DFT results

Compound	Space group	Method	Remark	Magnetic moment [μB/atom]
monoclinic MnICl	C2/m	r2SCAN+U	-	0.0
trigonal Ni3Sc2S6	P-31m	r2SCAN meta-GGA	-	0.0
hexagonal Na5MgSiP	P-6m2	LAK	-	0.0
tetragonal UCo2Ga2	I4/mmm	r2SCAN meta-GGA	-	0.3
cubic K2ReCl6	-	r2SCAN meta-GGA	-	0.0
hexagonal CsPaTe3	P6_3/mmc	r2SCAN+rVV10	-	0.0
cubic FeCo4Al3	Im-3m	r2SCAN meta-GGA	-	0.6
tetragonal CoO2	I4/m	r2SCAN meta-GGA	-	0.0
rhombohedral B3C2N3	R3m	DFT (PBE)	-	0.0
orthorhombic Tm2AlO4Br	Cmcm	DFT (PBE)	4f moments left out	0.0
tetragonal K2BaSnSe4	I-42d	DFT (PBE)	-	0.0
triclinic Be7B40C	P1	r2SCAN meta-GGA	-	0.0